{"compound": "double perovskite Sr2EuSbO6", "method": "r²SCAN", "site moments (Eu) [μB]": 5.91}
{"compound": "CuMnP2Se6", "space_group": "C2", "method": "r²SCAN+rVV10", "site moments (Cu) [μB]": -0.23, "site moments (Mn) [μB]": 4.23}
{"compound": "Ni2Pd4Zn", "space_group": "C2/m", "method": "r²SCAN", "site moments (Ni) [μB]": 0.94}
{"compound": "Cs2Cr(NO3)5", "space_group": "P3_221", "method": "r²SCAN+U", "site moments (Cr) [μB]": 2.45}
{"compound": "EuRuB", "space_group": "P4/nmm", "method": "r²SCAN+rVV10", "site moments (Eu) [μB]": 6.91}
{"compound": "KCaCrBr6", "space_group": "P-31c", "method": "r²SCAN+U+rVV10", "site moments (Cr) [μB]": 2.92}
{"compound": "Ti3WAl", "space_group": "C2/m", "method": "r²SCAN", "site moments (W) [μB]": -0.08}
{"compound": "La8CoCu2", "space_group": "C2/m", "method": "r²SCAN", "site moments (Co) [μB]": 0.10}
{"compound": "CaRu2", "space_group": "P63/mmc", "method": "r²SCAN", "site moments (Ca) [μB]": -0.04}
{"compound": "Y2Co3Si", "space_group": "P6_3/mmc", "method": "r²SCAN", "site moments (Y) [μB]": -0.25, "site moments (Co) [μB]": 1.63}
{"compound": "Co2Ni5Ir2", "space_group": "P-1", "method": "r²SCAN", "site moments (Co) [μB]": 2.00, "site moments (Ir) [μB]": 0.54}
{"compound": "C12H36Cl3CrO6S6", "space_group": "R-3", "method": "r²SCAN+rVV10", "site moments (Cr) [μB]": 2.43}
{"compound": "NiCuAu", "space_group": "Cmcm", "method": "r²SCAN", "site moments (Ni) [μB]": 0.31}
{"compound": "Ba3ScIr2O9", "space_group": "P-3m1", "method": "r²SCAN", "site moments (Ir) [μB]": 0.65}
{"compound": "FeNi2Pt8", "space_group": "C2/m", "method": "r²SCAN", "site moments (Fe) [μB]": 3.50, "site moments (Ni) [μB]": 1.03}
{"compound": "La12Co6Ni", "space_group": "Im-3", "method": "r²SCAN", "site moments (Ni) [μB]": -0.10}
{"compound": "Ag5CuBr8", "space_group": "I-4", "method": "r²SCAN+rVV10", "site moments (Cu) [μB]": 0.44}
{"compound": "CaPaBr6", "space_group": "C2/m", "method": "r²SCAN+rVV10", "site moments (Pa) [μB]": 0.97}
{"compound": "Gd4Sb3", "space_group": "I-43d", "method": "r²SCAN+rVV10", "site moments (Gd) [μB]": 7.37, "site moments (Sb) [μB]": -0.13}
{"compound": "Ca2GaTcO6", "space_group": "P2_1/c", "method": "r²SCAN", "site moments (Tc) [μB]": 1.13}
{"compound": "MnSnMoO6", "space_group": "P4_2nm", "method": "r²SCAN+U", "site moments (Mn) [μB]": 3.44, "site moments (Mo) [μB]": 0.58}
{"compound": "V5Mo4Cr", "space_group": "P4/mmm", "method": "r²SCAN", "site moments (Cr) [μB]": 1.70}
{"compound": "Cs3Y3PuO8", "space_group": "R-3m", "method": "r²SCAN+U", "site moments (Pu) [μB]": 3.57}
{"compound": "VFe2", "space_group": "I4/mmm", "method": "r²SCAN", "site moments (V) [μB]": -1.38, "site moments (Fe) [μB]": 2.64}